{"formula": "Pd4AgSn", "case": "(100) film, about 8 Å thick (on the ordered crystal's own axes), with Cu for the outermost Pd", "xc": "DFT (r2SCAN)", "work function φ [eV]": 4.33}
{"formula": "potassium bromoplatinite", "sg": "No. 123", "case": "Se substitutional on Br (Se_Br), 1 in every 16 substituted", "xc": "hybrid DFT (HSE06)", "lattice constant a [Å]": 7.515, "lattice constant c [Å]": 4.391, "avg. dopant–NN distance [Å]": 2.341, "volume change per atom [%]": 0.330}
{"formula": "wolframite-type scandium orthotantalate", "sg": "No. 13", "case": "As substitutional on Sc (As_Sc), 1 in every 4 substituted", "xc": "r2SCAN+rVV10", "substitution energy E_sub [eV]": 7.98}
{"formula": "WFe₃", "sg": "No. 221", "xc": "DFT (r2SCAN)", "N(E) within ~0.2 eV of EF [states/eV per atom]": 0.569, "mean Fermi velocity ⟨vF⟩ [10⁵ m/s]": 3.581, "spin polarization near the Fermi level [%]": -67.64, "maximum site-projected spin moment [Bohr magnetons]": 1.611}
{"formula": "NbSi₃C₄", "sg": "No. 6", "case": "neutral C antisite on the Si site (C_Si) (site 1 of 6), periodic cell with 32 atoms", "xc": "hybrid DFT (HSE06)", "N(E) within ~0.4 eV of EF [states/eV per atom]": 0.129}
{"formula": "Ba₂SiO₂S₂(010) slab", "sg": "No. 11", "case": "film 6.1 angstroms in thickness", "xc": "MS-PBEl", "remark": "doubtful: it includes the strain energy of another functional's geometry", "surface energy γ [J m⁻²]": 0.33}
{"formula": "niobium(IV) telluride", "sg": "No. 187", "case": "atomically thin sheet, 1L", "xc": "v2-sregTM", "N(E) within ~0.2 eV of EF [states/eV per atom]": 1.010}
{"formula": "Ba₂Pt₃Zn₆(101̄0) slab", "sg": "No. 189", "case": "film 13.5 angstroms in thickness", "xc": "HISS", "computed band gap Eg [eV]": 0.00}
{"formula": "KFeMo₂O₈(101̄0) slab", "sg": "No. 164", "case": "film 4.9 angstroms in thickness", "xc": "r2SCAN+rVV10", "net magnetization [Bohr magnetons per atom]": 0.42}
{"formula": "Ag2InSe2S", "sg": "Cc", "case": "(010) surface, 6.2 Å film", "xc": "hybrid DFT (HSE06)", "computed band gap Eg [eV]": 0.00}
{"formula": "BaCuBi(112̄0) slab", "sg": "No. 187", "case": "film 11.6 angstroms in thickness", "xc": "DFT (LDA)", "N(E) within ~0.2 eV of EF [states/eV per atom]": 0.179}
{"formula": "NbWTe₄", "sg": "No. 164", "case": "In substitutional on W (In_W), 1 in every 6 substituted", "xc": "DFT (LDA)", "N(E) within ~0.4 eV of EF [states/eV per atom]": 0.689}
{"formula": "Co₈NiB₂Si₄", "sg": "No. 121", "case": "neutral Co vacancy (V_Co), 30-atom simulation cell, with respect to the elemental phases", "xc": "DFT (r2SCAN)", "defect formation enthalpy ΔHf [eV]": 1.07}
{"formula": "Co₃Zn(110) slab", "sg": "No. 123", "case": "film 5.3 angstroms in thickness", "xc": "DFT (LDA)", "remark": "doubtful: it includes the strain energy of another functional's geometry", "surface energy γ [J m⁻²]": 2.67}
{"formula": "AlB2-type vanadium diboride", "sg": "No. 191", "xc": "rev-vdW-DF2", "N(E) within ~0.4 eV of EF [states/eV per atom]": 0.399}
{"formula": "Mg₃Pd₂Ag₃", "sg": "No. 189", "case": "Mn substitutional on Mg (Mn_Mg), 1 in every 9 substituted", "xc": "DFT-PBEsol", "N(E) within ~0.4 eV of EF [states/eV per atom]": 0.343, "spin polarization near the Fermi level [%]": -6.07, "total spin moment ms of the cell [Bohr magnetons]": 4.232, "maximum site-projected spin moment [Bohr magnetons]": 3.965}